Calculated properties

1. Ag2 Mg6 Pd1 (space group P-3m1): r²SCAN heat of formation -0.2 eV/atom
2. Zn4InGaO7 (space group P63/mmc), -2.4% biaxial strain in the (11-20) plane: r²SCAN calculated minimum direct energy gap 1.560 eV
3. Sc3Pt2Al (space group Immm): MACE-MPA-0 (machine-learned potential) arithmetic mean of the Voigt and Reuss shear moduli 39.58 GPa, E<sub>VRH</sub> 105.7 GPa, polycrystalline Poisson's ratio ν (Hill average) 0.336, polycrystalline longitudinal elastic wave velocity v<sub>l</sub> 4.484 km/s, aggregate shear-wave velocity V<sub>S</sub> 2.230 km/s, Debye characteristic temperature from elastic data 278.2 K
4. Na2 Pt1 S2 (space group Cmc2<sub>1</sub>): HSE calculated band-gap energy 2.3 eV
5. Ba2 F1 N2 (space group C2/c): GGA-PBEsol volume 19 Å^3/atom
6. Ag1 B1 Se1 Te1 (space group I2<sub>1</sub>2<sub>1</sub>2<sub>1</sub>): r2SCAN+rVV10 m<sub>e</sub>* 0.23 m₀
7. As1 La1 Ru2 Si1 (space group I4mm): HISS second-order elastic constant C<sub>33</sub> 179.4 GPa, second-order elastic constant C<sub>44</sub> 96.95 GPa, polycrystalline Poisson's ratio ν (Hill average) 0.212, polycrystalline longitudinal elastic wave velocity v<sub>l</sub> 5.755 km/s, aggregate shear-wave velocity V<sub>S</sub> 3.479 km/s, Debye characteristic temperature from elastic data 438.8 K
8. ordered AgHgPSe<sub>2.5</sub>S<sub>1.5</sub> (space group P1): PBEsol+D3(BJ) (remark: doubtful: it includes the strain energy of another functional's geometry) heat of formation -0.1 eV/atom
9. ordered Si<sub>0.5</sub>Ge<sub>0.5</sub> (space group P-4m2), +1% axial strain in the [100] direction: GFN1-xTB (tight binding) E(ε) − E(0) 0.733 meV/atom, uniaxial stress (tension positive) 1.010 GPa
10. titanium diselenide (TiSe<sub>2</sub>) (space group P6<sub>3</sub>mc), biaxially strained by +1.6% in the (0001) plane: r2SCAN+D3(BJ) electronic DOS in a window of about ±0.2 eV centered on the Fermi energy 0.251 states/eV per atom, E(ε) − E(0) 5.008 meV/atom, half-trace of the in-plane stress tensor (compression negative) 2.122 GPa
11. Al1 H6 Na1 Sr1 (space group F-43m), shear strain of +3% between the [001] and [110] directions: r²SCAN mean nearest-neighbour (NN) spacing 1.922 Å, shortest center-to-vertex distance in the Na coordination polyhedron 2.583 Å, first-shell Na bond distance (max.) 2.654 Å
12. H2 I1 La1 (space group P-3m1): LDA volume 20 Å^3/atom